Crystal  Symmetry  System  Theory  Result  experiment
V3W5Cu2  P2_1/m, no. 11  -  r2SCAN  density 13.90 g/cm³; energy above competing phases 24 meV/atom; cohesive energy 6.22 eV/atom; states at Fermi level 0.46 per eV per atom  -
neodymium orthoferrite (NdFeO3)  R-3c, no. 167  -  r2SCAN+U  density 6.96 g/cm³; energy above competing phases 24 meV/atom  NdFeO3 (Pnma): density = 6.96 g/cm³ (single crystal, X-ray density, X-ray diffraction)
CaMg5Bi3  P6_3/mmc, no. 194  -  r2SCAN  density 5.49 g/cm³; energy above competing phases 279 meV/atom; cohesive energy 2.15 eV/atom; states at Fermi level 0.43 per eV per atom  -
PtSc2O4  P2_1/c, no. 14  without spin polarization  r2SCAN  density 7.09 g/cm³; cohesive energy 6.39 eV/atom  -
ScAlSiO5  Pnma, no. 62  -  r2SCAN  density 3.13 g/cm³; energy above competing phases 53 meV/atom; cohesive energy 6.66 eV/atom  -
Mn2HfSnO6  R3, no. 146  -  r2SCAN+U+rVV10  density 6.93 g/cm³; energy above competing phases 43 meV/atom  -
zirconium(IV) carbonate (Zr(CO3)2)  Amm2, no. 38  -  r2SCAN+rVV10  density 2.87 g/cm³; cohesive energy 6.39 eV/atom  -
Cu3InO3  I4132  -  r2SCAN  density 5.49 g/cm³; energy above competing phases 211 meV/atom; cohesive energy 4.01 eV/atom  -